Computed values

| Compound | Space group | Case | Functional | Remark | Result |
|---|---|---|---|---|---|
| BaSrCu2O4 | Amm2 | (001) surface, terminated by O over Ba, from the bulk band edges | r2SCAN | - | electron affinity 1.3 eV |
| K3VO3S | P21/m | F on O's site, site 2e at 0.69 0.25 0.52 | HSE06 | - | transition level above valence band (+1/0) 1.90 eV; transition level below conduction band (+1/0) 2.44 eV |
| LiBiF6 (lithium hexafluorobismuthate) | R-3 | (0001) surface, terminated by a half-occupied layer of Li over 3 F | r2SCAN | - | outer atoms move out from slab middle (Li) -0.67 Å |
| WMoFeB2 | Imm2 | (112) surface, terminated by B over Mo and, on the other side, terminated by B over W | r2SCAN | - | mean surface energy 3.13 J/m²; mean tensile surface stress averaged over directions 3.6 N/m |
| alpha-lead(II) oxide | - | substitutional C on the O site | DD-RSH-CAM | further charges may be stable | zero phonon line (hole capture at charge +2) 1.19 eV; relaxation energy (hole capture at charge +2) 0.51 eV; mean phonon energy (hole capture at charge +2) 99 meV; classical barrier to nonradiative capture (hole capture at charge +2) 0.22 eV; emission peak if radiative (hole capture at charge +2) 0.68 eV; emission width at 300 K (hole capture at charge +2) 0.54 eV |
| Ag2MgGeS4 | I-4 | Ge antisite on the Mg site, optimal growth conditions for forming the defect | r2SCAN with HSE06 band edges | further charges may be stable | formation energy with Fermi level at valence band top (charge +2) -1.20 eV; formation energy with Fermi level at valence band top (charge +1) -0.13 eV; formation energy with Fermi level at valence band top (charge 0) 0.97 eV |
| SrSnV2O8 | C2/c | Sn antisite on the Sr site | r2SCAN with HSE06 band edges | further charges may be stable | transition level above valence band (+2/0) 2.43 eV; transition level below conduction band (+2/0) 2.42 eV |
| AgBiS2 | R-3m | self-trapped hole | r2SCAN | no self-trapped carrier was found | trapping energy 0.00 eV |
| Y6Bi5Se | C2/m | (10-1) surface, ending in Y6Bi5Se over Y6Bi5Se | r2SCAN+rVV10 | - | work function 3.6 eV |
| FePSe | P2_1/c | (001) surface, terminated by P over Se, from the bulk band edges | r2SCAN | - | electron affinity 5.0 eV |
| HoMgIn | P-62m | (10-10) surface, ending in In over Ho and, on the other side, ending in Mg over HoMgIn | r2SCAN | - | mean surface energy 1.22 J/m²; mean tensile surface stress averaged over directions 0.7 N/m |
| GaAl3N4 | Pmn2_1 | Ga monovacancy | r2SCAN with HSE06 band edges | - | unpaired electrons (charge -2) 1; unpaired electrons (charge -3) 0.00 |